| formula | space group | case | functional | remark | result | lab value |
|---|---|---|---|---|---|---|
| cubic perovskite KNiF3 | Pm-3m | +3% biaxial strain in the (001) plane, other dimensions held | r²SCAN | - | highest Γ-point phonon frequency of the simulation cell 493.0 cm⁻¹; largest single-site spin moment (m_max) 1.690 Bohr magnetons; E(ε) − E(0) 14.21 meV/atom; average in-plane normal stress (+ tensile, − compressive) 5.470 GPa | unstrained KNiF3 (perovskite, Pm-3m): ordered moment = 1.9 μB (for Ni, neutron diffraction) |
| rhombohedral Sb | R-3m | - | CHGNet 0.3.0 (machine-learned potential) | doubtful: it relaxed to a cell whose proportions differ from the given one's by over 8% | highest Γ-point phonon frequency of the simulation cell 65.40 cm⁻¹ | - |
| Sr2HfRuO6 | P4/mcc | - | SevenNet-0 (machine-learned potential) | - | highest Γ-point phonon frequency of the simulation cell 785.3 cm⁻¹; relative energy E_rel (reference: I4/m ordering) 11.87 meV/atom | - |
| tetragonal CoZnTe2 | P-4m2 | +3% biaxial strain in the (001) plane, other dimensions held | GGA-PBEsol | - | highest Γ-point phonon frequency of the simulation cell 220.0 cm⁻¹; largest single-site spin moment (m_max) 1.771 Bohr magnetons; E(ε) − E(0) 15.54 meV/atom; average in-plane normal stress (+ tensile, − compressive) 3.059 GPa | - |
| Sr2HfTiO6 | P4/mcc | - | SevenNet-l3i5 (machine-learned potential) | - | highest Γ-point phonon frequency of the simulation cell 827.5 cm⁻¹; relative energy E_rel (reference: I4/m ordering) 8.181 meV/atom | - |
| orthorhombic FeSbO4 | Cmmm | +1.2% uniaxial strain along [010] | GGA-PBEsol | - | highest Γ-point phonon frequency of the simulation cell 685.5 cm⁻¹; largest single-site spin moment (m_max) 3.696 Bohr magnetons; E(ε) − E(0) 1.062 meV/atom; tension-positive uniaxial stress 2.477 GPa | - |
| cubic LiAg2Sn | Pm-3m | - | GGA-PBEsol | - | highest Γ-point phonon frequency of the simulation cell 408.4 cm⁻¹ | - |
| SO2 | P41212 | - | SevenNet-l3i5 (machine-learned potential) | - | highest Γ-point phonon frequency of the simulation cell 1248 cm⁻¹ | - |
| tetragonal Sr2HfSnO6 | P4/mbm | - | GGA-PBE | - | highest Γ-point phonon frequency of the simulation cell 787.2 cm⁻¹; relative energy E_rel (reference: I4/m ordering) 6.741 meV/atom | - |
| TeMoO6 | I4/m | - | PET-MAD-S 1.6 (machine-learned potential) | - | highest Γ-point phonon frequency of the simulation cell 971.5 cm⁻¹ | - |
| hexagonal CaMgCuS3 | P-62c | - | GGA-PBEsol | - | highest Γ-point phonon frequency of the simulation cell 333.2 cm⁻¹; relative energy E_rel (reference: P-6 ordering) 27.22 meV/atom | - |
| orthorhombic Zr3TiN2 | Imma | Ima2 order | PET-MAD-S 1.6 (machine-learned potential) | - | highest Γ-point phonon frequency of the simulation cell 579.2 cm⁻¹; relative energy E_rel (reference: Amm2 ordering) 5.051 meV/atom | - |
| gray As | R-3m | - | PET-OMAD-S (machine-learned potential) | doubtful: it relaxed to a cell whose proportions differ from the given one's by over 8% | highest Γ-point phonon frequency of the simulation cell 231.9 cm⁻¹ | - |
| B1 PbS | - | - | SevenNet-0 (machine-learned potential) | - | highest Γ-point phonon frequency of the simulation cell 232.9 cm⁻¹ | - |
| monoclinic ThHf2O6 | C2/c | on the lattice of ThTi2O6 | r²SCAN | - | highest Γ-point phonon frequency of the simulation cell 807.5 cm⁻¹ | - |